DFT results

crystal & symmetry & system & method & remark & highest Γ-point phonon frequency [cm-1] \\
\hline
TaZn$_2$Sb & I$\bar{4}$m2 & - & MACE-MPA-0 (machine-learned potential) & without LO-TO splitting & 185 \\
CoPtAl5 & Cm & - & EAM (force field) & without LO-TO splitting & 316 \\
ZrTiPd & P4/nmm & +1.6% biaxial (001) strain at constant perpendicular cell length & HSE & without LO-TO splitting & 286 \\
Pb$_2$SeTe & P4/nmm & +2.4% biaxial (001) strain at constant perpendicular cell length & r²SCAN & without LO-TO splitting & 124 \\
Zr$_2$Cd & P6$_3$/mmc & same cell size and shape as Zr$_2$In & r²SCAN & without LO-TO splitting & 174 \\
herzenbergite (tin monosulfide) & - & - & GGA-PBEsol & doubtful: it relaxed to a cell whose proportions differ from the given one's by over 8%; without LO-TO splitting & 276 \\
CsGeSbCl6 & P312 & - & PET-OMAD-S (machine-learned potential) & without LO-TO splitting & 239 \\
Au$_2$In$_2$S$_3$Se & C2 & - & HSE & without LO-TO splitting & 346 \\
Pb$_2$Cd$_2$S$_3$Te & Pm & +4.5% [010] uniaxial strain & GGA-PBEsol & without LO-TO splitting & 288 \\
hexagonal hafnium diboride & - & -3% [11$\bar{2}$0] uniaxial strain & HSE & without LO-TO splitting & 917 \\
Lu$_2$RuP & Amm2 & - & PET-OMAD-S (machine-learned potential) & doubtful: it relaxed to a cell whose proportions differ from the given one's by over 8%; without LO-TO splitting & 298 \\
AlInO2Cl2 & Pmm2 & - & HSE06+D3 & without LO-TO splitting & 747 \\